Calculated properties

formula, space group, system, method, remark, result
AlCd₄O₇Sc, P6₃/mmc, -, DFT (PBEsol), -, mh* (harmonic average over directions) 4.178 m_e
Ge₅Si, P2₁/m, -, TM, -, mh* (harmonic average over directions) 0.095 m_e
BeTe₅Zn₄, I-4, -, DFT (PBEsol), -, mh* (harmonic average over directions) 0.219 m_e; G_VRH 26.65 GPa; E_VRH 68.35 GPa; elastic stiffness constant C11 81.91 GPa; elastic stiffness constant C12 33.91 GPa
carbon diselenide, Pa-3, -, r²SCAN+rVV10, -, mh* (harmonic average over directions) 1.164 m_e
CdO₄PbZn, P2/m, -, HLE16, -, mh* (harmonic average over directions) 2.075 m_e; median photon energy of the optical transitions 5.843 eV
In₃SbSe₆, P2₁/m, on the lattice of SbIn3S6, r2SCAN meta-GGA, -, mh* (harmonic average over directions) 2.139 m_e
C6H2Br2N2O, P212121, -, HSE12s, doubtful, mh* (harmonic average over directions) 4.717 m_e
C₃₄H₄₄, P-1, at 1.5 GPa, HISS, doubtful, mh* (harmonic average over directions) 5.330 m_e
Cu2ScInO4, R-3m, -, r²SCAN+D3(BJ)-ATM, doubtful, mh* (harmonic average over directions) 8.373 m_e
magnesium polonide, F-43m, -, DFT (PBEsol), -, mh* (harmonic average over directions) 0.219 m_e; G_VRH 9.51 GPa; E_VRH 25.89 GPa; elastic stiffness constant C11 38.73 GPa; elastic stiffness constant C12 27.30 GPa
CTe2, P42/mnm, -, HSE06+D3, doubtful: two programs disagree under rVV10, mh* (harmonic average over directions) 0.948 m_e
krypton, P6₃/mmc, +2% uniaxial strain along [1-100], rVV10, doubtful, mh* (harmonic average over directions) 1.772 m_e
ordered Ba₂SiN₂BrI₀.₅Cl₀.₅, P1, on the lattice of Ba4C2N4Br2ICl, r2SCAN meta-GGA, doubtful, mh* (harmonic average over directions) 4.015 m_e
FK₃Te, Pm-3m, -, SCAN, -, mh* (harmonic average over directions) 0.751 m_e
pyrite-type SnO2, Pa-3, +1.12% shear strain between [110] and [001], r2SCAN meta-GGA, doubtful, mh* (harmonic average over directions) 2.189 m_e
F₂PtSSe₅, P1, on the lattice of NiSe5SF2, rev-vdW-DF2, -, mh* (harmonic average over directions) 0.605 m_e
zircon-type ScPO4, I41/amd, "+2.4% uniaxial strain along [100], other dimensions held", DFT (PBEsol), -, mh* (harmonic average over directions) 2.474 m_e; elastic strain energy 4.423 meV atom⁻¹; tension-positive uniaxial stress 5.941 GPa
GaO₆Y₃, Cmc2₁, +1% biaxial strain in the (001) plane, r2SCAN meta-GGA, doubtful, mh* (harmonic average over directions) 1.800 m_e
ilmenite-type zinc metagermanate, R-3, +1.5% shear strain between [1-100] and [0001], DFT (PBEsol), doubtful, mh* (harmonic average over directions) 2.155 m_e
Bi₂Ge₃Te₆, R-3m, -, vdW-DF3-opt2, -, mh* (harmonic average over directions) 0.125 m_e
BrFRb, I4/mmm, on the lattice of RbClF, DFT (PBEsol), -, mh* (harmonic average over directions) 1.988 m_e
thallium(I) oxide, R-3m, +0.75% uniaxial strain along [11-20], r²SCAN+D3(BJ), doubtful, mh* (harmonic average over directions) 0.267 m_e
C₈H₃₂B₆CrO₂, P2₁/c, at 4.5 GPa, r²SCAN+rVV10, "not the ground state; doubtful: the run may have ended in a false, metastable or unconverged electronic or spin state", mh* (harmonic average over directions) 7.719 m_e; largest local magnetic moment (spin contribution) 1.591 μB
BaHfSe3, I4/mcm, -, r2SCAN meta-GGA, doubtful, mh* (harmonic average over directions) 0.298 m_e
GaInS₃, P6₁, -, r2SCAN meta-GGA, -, mh* (harmonic average over directions) 1.992 m_e
AsAu₃Se₃, R3c, -, LAK, -, mh* (harmonic average over directions) 1.129 m_e
calcium plumbate, I4/mmm, -, MGGAC, -, mh* (harmonic average over directions) 1.406 m_e
ordered Mg₀.₇₅Zn₀.₂₅O, Cmmm, -, r²SCAN+rVV10, doubtful, mh* (harmonic average over directions) 1.650 m_e
carbon dioxide, P4₂/mnm, -, rVV10, doubtful, mh* (harmonic average over directions) 3.226 m_e
ordered Hg₀.₄Mg₀.₆S₀.₈Se₀.₂, R3m, +4.5% shear strain between [11-20] and [0001], WC, -, mh* (harmonic average over directions) 0.278 m_e; elastic strain energy 1.836 meV atom⁻¹; stress in shear 0.531 GPa
Ca4AsSe2Cl, I4/mmm, -, SCAN+rVV10, doubtful, mh* (harmonic average over directions) 0.599 m_e
C₆H₁₀Br₂HgN₂S₄, P-1, -, rVV10, doubtful, mh* (harmonic average over directions) 3.541 m_e